First-principles data

atomic Cl adsorbed on α-cristobalite SiO2(101) with 4.9 Si-CH3 per nm², at an adsorbate coverage of 0.61 per square nanometre
functional: r²SCAN+rVV10
remark: at best metastable, as a reacted form is lower in r2SCAN+rVV10
Bader charge on the adsorbate (net, positive for electron loss): -0.26 e
change in vacuum level on adsorption: 0.33 eV
absolute value of the Hirshfeld magnetic moment on the adsorbate: 0.59 μB

Al(CH3)2BrCl on the Al-terminated (110) surface of Al3Ti
functional: rev-vdW-DF2
Bader charge on the adsorbate (net): -0.90 e
adsorption-induced work function change at a coverage of one adsorbate per 1.4 nm²: 0.25 eV
top harmonic vibrational frequency of the adsorbed species: 3014 cm^-1

SiH adsorbed on W(110)
functional: rev-vdW-DF2
Bader charge on the adsorbate (net): -0.29 e
adsorption-induced work function change at a coverage of one adsorbate per 1.14 nm²: -0.03 eV
top harmonic vibrational frequency of the adsorbed species: 2103 cm^-1

atomic H adsorbed on β-Si3N4(10-10) with 4.5 NH2 and 4.5 NH per nm², coverage 0.76 per nm²
functional: r²SCAN+rVV10
remark: a self-trapped state could be lower
Bader charge on the adsorbate (net, positive for electron loss): 0.48 e
change in vacuum level on adsorption: 0.81 eV
absolute value of the Hirshfeld magnetic moment on the adsorbate: 0.02 μB